1. N_O near the a-Al2O3/a-InGaZn4O7 interface, 4-coordinated site (all Zn) in amorphous InGaZn4O7, 2.2 Å away from interface 1: HSE06 (remark: one site in one model; a metastable level; the glass itself may hold the carrier; this method missed its lab check) vertical defect level above the valence band edge of amorphous InGaZn4O7, charge state +1 to 0 1.83 eV, relaxation energy after the vertical transition from charge +1 to 0 1.15 eV, vertical defect level above the valence band edge of amorphous InGaZn4O7, charge state 0 to +1 -0.12 eV, relaxation energy after the vertical transition from charge 0 to +1 0.80 eV, 1D configuration coordinate offset ΔQ, charge states +1/0 4.1 amu^½ Å
2. N_O near the a-HfO2/a-InGaZn4O7 interface, distance to interface 2 = 0.8 Å, in a-InGaZn4O7, nearest neighbors 1 × Hf, 1 × In, 2 × Zn: HSE06 (remark: one site in one model; a metastable level; the glass itself may hold the carrier; includes a wider rearrangement of the stack; not converged with the cell's size; this method missed its lab check; includes rebonding) vertical defect level above the valence band edge of amorphous InGaZn4O7, charge state +2 to +3 0.28 eV, relaxation energy after the vertical transition from charge +2 to +3 1.80 eV, 1D configuration coordinate offset ΔQ, charge states +3/+2 20.0 amu^½ Å